DFT results

monoclinic Fe₈Co₂Ga (C2/m, no. 12)
functional: r²SCAN
3d-projected electron count per Fe site in the occupied bands: 6.8
occupied Fe 3d band center relative to the Fermi level: -2.65 eV
3d-projected electron count per Co site in the occupied bands: 7.7
occupied Co 3d band center relative to the Fermi level: -2.89 eV
4s-projected electron count per Ga site in the occupied bands: 1.3
occupied Ga 4s band center relative to the Fermi level: -7.67 eV

monoclinic Ca₃Ga₂Sn₂ (C2/m, no. 12)
functional: r²SCAN
5p-projected electron count per Sn site in the occupied bands: 3.5
occupied Sn 5p band center relative to the Fermi level: -2.07 eV

rhombohedral TlBi(SeO₄)₂ (R-3, no. 148)
functional: r²SCAN
6s-projected electron count per Tl site in the occupied bands: 2.0
mean energy of the filled thallium 6s states measured from the valence band edge: -2.19 eV
6p-projected electron count per Tl site in the occupied bands: 0.4
mean energy of the filled thallium 6p states measured from the valence band edge: -2.63 eV
6s-projected electron count per Bi site in the occupied bands: 1.9
mean energy of the filled bismuth 6s states measured from the valence band edge: -8.02 eV

hexagonal Ti₄InC₂Sb (P-6m2, no. 187)
functional: r²SCAN
3d-projected electron count per Ti site in the occupied bands: 2.9
occupied Ti 3d band center relative to the Fermi level: -2.49 eV
5s-projected electron count per In site in the occupied bands: 1.2
occupied In 5s band center relative to the Fermi level: -5.45 eV
5p-projected electron count per In site in the occupied bands: 2.3
occupied In 5p band center relative to the Fermi level: -2.77 eV

rhombohedral Mn₃Cr₃Se₈ (R-3m, no. 166)
functional: r²SCAN
3d-projected electron count per Mn site in the occupied bands: 5.3
occupied Mn 3d band center relative to the Fermi level: -3.75 eV
3d-projected electron count per Cr site in the occupied bands: 4.7
occupied Cr 3d band center relative to the Fermi level: -2.70 eV
4p-projected electron count per Se site in the occupied bands: 4.8
occupied Se 4p band center relative to the Fermi level: -3.40 eV

orthorhombic CdCo(AsO₄)(OH) (Pnma, no. 62)
functional: r²SCAN+U
4d-projected electron count per Cd site in the occupied bands: 9.9
mean energy of the filled cadmium 4d states measured from the valence band edge: -7.36 eV
3d-projected electron count per Co site in the occupied bands: 7.2
mean energy of the filled cobalt 3d states measured from the valence band edge: -2.39 eV
1s-projected electron count per H site in the occupied bands: 0.3
mean energy of the filled hydrogen 1s states measured from the valence band edge: -7.20 eV

orthorhombic Tl₂CuSnBr₅ (Cmc2₁, no. 36)
functional: r²SCAN+rVV10
6s-projected electron count per Tl site in the occupied bands: 2.0
mean energy of the filled thallium 6s states measured from the valence band edge: -4.65 eV
6p-projected electron count per Tl site in the occupied bands: 0.9
3d-projected electron count per Cu site in the occupied bands: 9.9
mean energy of the filled copper 3d states measured from the valence band edge: -0.74 eV
5s-projected electron count per Sn site in the occupied bands: 1.9

Ni4Ge3Si (P21/m)
functional: r²SCAN
3d-projected electron count per Ni site in the occupied bands: 8.9
occupied Ni 3d band center relative to the Fermi level: -2.69 eV
4s-projected electron count per Ge site in the occupied bands: 1.5
occupied Ge 4s band center relative to the Fermi level: -9.26 eV
4p-projected electron count per Ge site in the occupied bands: 2.9
occupied Ge 4p band center relative to the Fermi level: -4.32 eV

HfZrGa2 (I41md)
functional: r²SCAN
4p-projected electron count per Ga site in the occupied bands: 2.4
occupied Ga 4p band center relative to the Fermi level: -2.57 eV

Ba2BiZnO6 (Fm-3m)
functional: r²SCAN
3d-projected electron count per Zn site in the occupied bands: 9.8
occupied Zn 3d band center relative to the Fermi level: -4.93 eV
2p-projected electron count per O site in the occupied bands: 5.1
occupied O 2p band center relative to the Fermi level: -1.59 eV

monoclinic KTl₂SbF₆ (P2₁/c, no. 14)
functional: r²SCAN
5s-projected electron count per Sb site in the occupied bands: 1.8
mean energy of the filled antimony 5s states measured from the valence band edge: -5.74 eV
5p-projected electron count per Sb site in the occupied bands: 1.0
mean energy of the filled antimony 5p states measured from the valence band edge: -5.28 eV
2p-projected electron count per F site in the occupied bands: 5.6
mean energy of the filled fluorine 2p states measured from the valence band edge: -3.90 eV

rhombohedral Ba₂Pd₂Zn₁₅ (R-3m, no. 166)
functional: r²SCAN
5p-projected electron count per Ba site in the occupied bands: 6.0
occupied Ba 5p band center relative to the Fermi level: -13.16 eV
4d-projected electron count per Pd site in the occupied bands: 9.6
occupied Pd 4d band center relative to the Fermi level: -2.93 eV
3d-projected electron count per Zn site in the occupied bands: 10
occupied Zn 3d band center relative to the Fermi level: -7.51 eV

monoclinic CaNb₂O(P₄O₁₃)(P₂O₇) (C2/m, no. 12)
functional: r²SCAN
4d-projected electron count per Nb site in the occupied bands: 2.5
mean energy of the filled niobium 4d states measured from the valence band edge: -4.28 eV
3p-projected electron count per P site in the occupied bands: 1.1
mean energy of the filled phosphorus 3p states measured from the valence band edge: -5.52 eV
2p-projected electron count per O site in the occupied bands: 5.0
mean energy of the filled oxygen 2p states measured from the valence band edge: -2.89 eV

orthorhombic YBi₂TaO₇ (Imma, no. 74)
functional: r²SCAN
4d-projected electron count per Y site in the occupied bands: 1.1
mean energy of the filled yttrium 4d states measured from the valence band edge: -2.94 eV
6s-projected electron count per Bi site in the occupied bands: 1.9
mean energy of the filled bismuth 6s states measured from the valence band edge: -8.41 eV
6p-projected electron count per Bi site in the occupied bands: 1.2
mean energy of the filled bismuth 6p states measured from the valence band edge: -3.82 eV

tetragonal La₂Ni₃CuSi₄ (P-4m2, no. 115)
functional: r²SCAN
5d-projected electron count per La site in the occupied bands: 2.4
occupied La 5d band center relative to the Fermi level: -2.83 eV
4f-projected electron count per La site in the occupied bands: 0.2
occupied La 4f band center relative to the Fermi level: -1.96 eV
3d-projected electron count per Ni site in the occupied bands: 8.8
occupied Ni 3d band center relative to the Fermi level: -2.14 eV

rhombohedral NiIr₂Sn₄ (R-3m, no. 166)
functional: r²SCAN
5p-projected electron count per Sn site in the occupied bands: 2.5
occupied Sn 5p band center relative to the Fermi level: -3.69 eV

tetragonal LaY₃Mg₂ (P4/mmm, no. 123)
functional: r²SCAN
5d-projected electron count per La site in the occupied bands: 2.5
occupied La 5d band center relative to the Fermi level: -0.81 eV
4f-projected electron count per La site in the occupied bands: 0.1
occupied La 4f band center relative to the Fermi level: -0.39 eV
4d-projected electron count per Y site in the occupied bands: 2.3
occupied Y 4d band center relative to the Fermi level: -0.93 eV

tetragonal Sc₂Rh₅InB₂ (P4/mbm, no. 127)
functional: r²SCAN
3d-projected electron count per Sc site in the occupied bands: 1.7
occupied Sc 3d band center relative to the Fermi level: -2.65 eV
4d-projected electron count per Rh site in the occupied bands: 8.3
occupied Rh 4d band center relative to the Fermi level: -3.02 eV
5s-projected electron count per In site in the occupied bands: 1.0
occupied In 5s band center relative to the Fermi level: -6.71 eV

monoclinic Cu₂NiS₃ (Cc, no. 9)
functional: r²SCAN
3d-projected electron count per Cu site in the occupied bands: 9.5
occupied Cu 3d band center relative to the Fermi level: -2.64 eV
3d-projected electron count per Ni site in the occupied bands: 8.5
occupied Ni 3d band center relative to the Fermi level: -2.61 eV
3p-projected electron count per S site in the occupied bands: 4.8
occupied S 3p band center relative to the Fermi level: -3.85 eV

Pd8InGe2 (Immm)
functional: r²SCAN
4d-projected electron count per Pd site in the occupied bands: 9.3
occupied Pd 4d band center relative to the Fermi level: -2.94 eV
5s-projected electron count per In site in the occupied bands: 1.1
occupied In 5s band center relative to the Fermi level: -6.40 eV
5p-projected electron count per In site in the occupied bands: 1.9
occupied In 5p band center relative to the Fermi level: -3.77 eV

monoclinic SrNiIn (C2/m, no. 12)
functional: r²SCAN
3d-projected electron count per Ni site in the occupied bands: 9.0
occupied Ni 3d band center relative to the Fermi level: -1.53 eV
5s-projected electron count per In site in the occupied bands: 1.5
occupied In 5s band center relative to the Fermi level: -5.49 eV
5p-projected electron count per In site in the occupied bands: 2.7
occupied In 5p band center relative to the Fermi level: -1.89 eV

tetragonal Cr₃SnN (P-4m2, no. 115)
functional: r²SCAN
3d-projected electron count per Cr site in the occupied bands: 4.9
occupied Cr 3d band center relative to the Fermi level: -2.40 eV
5s-projected electron count per Sn site in the occupied bands: 1.4
occupied Sn 5s band center relative to the Fermi level: -8.64 eV
5p-projected electron count per Sn site in the occupied bands: 3.1
occupied Sn 5p band center relative to the Fermi level: -3.66 eV

BiMn2O6 (P-31m)
functional: r²SCAN+U
6s-projected electron count per Bi site in the occupied bands: 1.4
mean energy of the filled bismuth 6s states measured from the valence band edge: -8.94 eV
6p-projected electron count per Bi site in the occupied bands: 1.1
mean energy of the filled bismuth 6p states measured from the valence band edge: -4.83 eV
3d-projected electron count per Mn site in the occupied bands: 4.8
mean energy of the filled manganese 3d states measured from the valence band edge: -4.32 eV

Tl2AgMnBr6 (C2/m)
functional: r²SCAN+U+rVV10
6s-projected electron count per Tl site in the occupied bands: 2.0
occupied Tl 6s band center relative to the Fermi level: -3.78 eV
6p-projected electron count per Tl site in the occupied bands: 0.8
4d-projected electron count per Ag site in the occupied bands: 9.7
occupied Ag 4d band center relative to the Fermi level: -3.22 eV
3d-projected electron count per Mn site in the occupied bands: 5.2